First-principles data

Task: estimate the HSE06 on r2SCAN geometries (VASP) result for thallium substituting for silicon at a double Shockley-type stacking fault on (0001), (6,2) in Zhdanov notation, in SiC (carborundum) (P63mc) (4H polytype, Zhdanov stacking sequence running towards the silicon face, in the -1 charge state) (remark: not checked against measurements; uncertain by about 0.01 eV from the potential step across the fault).
Answer: segregation energy (on the site nearest the fault plane, negative if bound, from the bulk's hexagonal site, from the side of the polar fault on which the guest's energy is lower) 0.208 eV and segregation energy (on the lowest site near the fault, negative if bound, from the bulk's hexagonal site, from the side of the polar fault on which the guest's energy is lower) 0.069 eV

Task: estimate the r2SCAN (VASP) result for Al on Ru's site at the intrinsic stacking fault on (111) in Ru (Fm-3m) (remark: not checked against measurements; the reference site may not be converged).
Answer: E_seg at the site nearest the fault plane, negative for binding 0.300 eV and segregation energy at the lowest-energy site near the fault (negative = bound) -0.081 eV